{"formula": "Cd3S2Se", "sg": "C2/c", "xc": "PBEsol", "average volume per atom [A^3/atom]": 20.7}
{"formula": "BeO", "sg": "Pm-3n", "case": "neutral Be monovacancy, O-rich limit, 48-atom supercell", "xc": "PBEsol+D3(BJ)", "remark": "doubtful: it includes the strain energy of another functional's geometry", "defect formation energy [eV]": 2.79}
{"formula": "SrCa2Ir", "sg": "Cmcm", "case": "neutral Ir monovacancy, 24-site supercell, all Δμ = 0 relative to the elemental phases", "xc": "r2SCAN", "defect formation energy [eV]": 1.26}
{"formula": "IrCu3", "sg": "R-3m", "xc": "PBEsol", "average volume per atom [A^3/atom]": 12.3}
{"formula": "Ag2ZnSiS2Se2", "sg": "P1", "xc": "HSE06", "remark": "doubtful", "mh* (harmonic average over directions) [m_0]": 0.941}
{"formula": "B2 LaIn", "case": "neutral La monovacancy, In-rich limit, 32-atom supercell", "xc": "PBEsol", "remark": "doubtful", "defect formation energy [eV]": 1.01}
{"formula": "Rb2KRhCl6", "sg": "P-3m1", "xc": "HSE06", "remark": "doubtful", "mh* (harmonic average over directions) [m_0]": 5.139}
{"formula": "Pd15AuSn4", "sg": "P4/mmm", "case": "neutral antisite Pd on the Sn sublattice (site 2 of 2), 40-site supercell, all Δμ = 0 relative to the elemental phases", "xc": "mBEEF", "remark": "doubtful: it includes the strain energy of another functional's geometry", "defect formation energy [eV]": 2.31}